DFT results

Crystal  Symmetry  System  Method  Remark  Equilibrium activation energy of diffusion by vacancies, from its most stable site [eV]
hexagonal zirconium  P6$_3$/mmc  La solute  PBEsol on r²SCAN geometries  the same calculation in r2SCAN missed its lab check on differences between solutes  2.51
cubic molybdenum  Im$\bar{3}$m  Os solute  RPBE on r²SCAN geometries  the same calculation in r2SCAN missed its lab check on differences between solutes  3.61
Cu  Fm-3m  dissolved Os  r2SCAN  this method missed its lab check on differences between solutes  2.69
W  Pm-3n  dissolved Au  r2SCAN  this method missed its lab check on differences between solutes  6.73
Hf  P63/mmc  dissolved Sb  PBEsol on r²SCAN geometries  the same calculation in r2SCAN missed its lab check on differences between solutes  3.07